{"compound": "Al1 B4 Zr1", "space_group": "Pmmm", "system": "1 + 1 superlattice", "method": "MS-PBEl", "DOS near E_F (about ±0.4 eV) [states/eV per atom]": 0.172}
{"compound": "ordered Mg0.4Cd0.4Zn0.2Te", "space_group": "R3m", "method": "MS-PBEl", "remark": "doubtful: it includes the strain energy of another functional's geometry", "E_form [eV/atom]": -0.63}
{"compound": "Cr3 V2", "space_group": "I4/mmm", "method": "r2SCAN meta-GGA", "DOS near E_F (about ±0.4 eV) [states/eV per atom]": 0.759}
{"compound": "ordered Mg0.75Hg0.25Se", "space_group": "R-3m", "method": "LMBJ", "computed electronic band gap [eV]": 0.94}
{"compound": "As1 Ga1 Mg2 N4", "space_group": "Pmn2_1", "method": "DFT-LDA", "volume per atom [Å^3/atom]": 11.7}
{"compound": "Si1 Ta1 Zr1", "space_group": "P4/nmm", "method": "HSE06 hybrid DFT", "remark": "doubtful: it includes the strain energy of another functional's geometry", "E_form [eV/atom]": -0.82}
{"compound": "Al2 Nb1 Ti1", "space_group": "Fm-3m", "system": "on the lattice of TiNbRu2", "method": "optB88-vdW", "mean Fermi velocity ⟨v_F⟩ [10⁵ m/s]": 3.785}
{"compound": "SnTe", "space_group": "P63mc", "method": "HSE06 hybrid DFT", "DOS near E_F (about ±0.2 eV) [states/eV per atom]": 0.040}
{"compound": "L12 NbRu3", "space_group": "Pm-3m", "system": "+2% uniaxial strain along [001]", "method": "DFT-LDA", "volume per atom [Å^3/atom]": 14.1}
{"compound": "ordered Mg0.5Hg0.5Te0.25Se0.75", "space_group": "Cm", "method": "optB86b-vdW", "remark": "doubtful: it includes the strain energy of another functional's geometry", "alloy formation enthalpy from the Cm parent compounds MgHgSe2 and MgHgTe2 [meV/atom]": 9.046}
{"compound": "Ba2PtCuSb2", "space_group": "P-6m2", "method": "DFT (PBEsol)", "cell parameter a [Å]": 4.527, "c [Å]": 9.649, "density ρ [g/cm³]": 7.533, "average nearest-neighbor distance ⟨d_NN⟩ [Å]": 2.921}
{"compound": "As4 Ir1 Ni1 Ru2 Sr2", "space_group": "C222", "system": "-2.4% biaxial strain in the (010) plane", "method": "DFT (PBEsol)", "frequency of the lowest Γ-point optical mode (negative values denote imaginary frequencies) [1/cm]": 28.95}
{"compound": "ordered KSi0.5Ge0.5H3", "space_group": "Pm", "method": "DFT (PBEsol)", "remark": "without LO-TO splitting", "highest-frequency Γ mode without LO–TO splitting [1/cm]": 1848}
{"compound": "ordered Rb0.2Cs0.8F", "space_group": "C2/m", "method": "HSE06 hybrid DFT", "modulus of rigidity (Hill average) [GPa]": 10.67, "modulus of elasticity (Hill average) [GPa]": 27.70, "highest phonon frequency at q = 0 for the cell used in the calculation [1/cm]": 200.7, "Poisson's ratio (Voigt–Reuss–Hill average)": 0.299, "v_L (polycrystal) [km s⁻¹]": 2.908, "polycrystalline shear wave velocity [km s⁻¹]": 1.558}
{"compound": "Ag3 Al4 Ti1", "space_group": "P4/mmm", "method": "optB86b-vdW+SOC", "DOS near E_F (about ±0.2 eV) [states/eV per atom]": 0.437}
{"compound": "Te1 Ti3", "space_group": "Pm-3m", "method": "OFR2", "DOS near E_F (about ±0.2 eV) [states/eV per atom]": 1.287, "mean Fermi velocity ⟨v_F⟩ [10⁵ m/s]": 2.474, "total energy with respect to the Pm-3n structure [meV/atom]": 46.79}